r2SCAN+D3(BJ) predicts that SnTaVS6 (Cm, No. 8) has a mean layer spacing of 5.782 Å.
HSE06 hybrid DFT predicts that the (1 0 0) Pd3Bi surface (Pmma, No. 51) (7.0 Å slab) (remark: doubtful: it includes the strain energy of another functional's geometry) has a surface energy σ of 0.93 J/m^2.
r2SCAN+rVV10 predicts that PbCd5S3Te3 (Cm, No. 8) has a computed largest eigenvalue gap in the neighborhood of the Fermi level of 1.382 eV and a computed energy gap between occupied and unoccupied states of 1.382 eV.
DFT (PBEsol) predicts that the (10-11) HfV6Ge6 surface (P6/mmm, No. 191) (7.8 Å slab) has a work function Φ of 4.47 eV.
PBEsol+DMFT gives Cs3NaLa2Ru2O12 (P-4m2) a largest local d moment surviving at long times in the paramagnet of 0.525 μB, a largest instantaneous d-shell magnetic moment of 1.764 μB and an effective mass enhancement of 1.276.
DFT (PBEsol) gives BaCaHgBi2 (Cmc21, No. 36) an E_f of -0.76 eV/atom.
r2SCAN+D3(BJ) gives Bi2InSbSTe5 (Pm) (remark: doubtful) a me* of 0.18 m_0.
r2SCAN meta-GGA predicts that a neutral Fe vacancy defect (Vac_Fe) (next to 6 Fe, 5 Mn and 3 Ni) in Mn3Fe3Ni (R3m, No. 160) (28-atom simulation cell) (remark: doubtful: the cell may not be fully relaxed) has a mean radial displacement of the defect's first coordination shell (positive outward) of -0.085 Å and a maximum change in position of a host atom of 0.619 Å.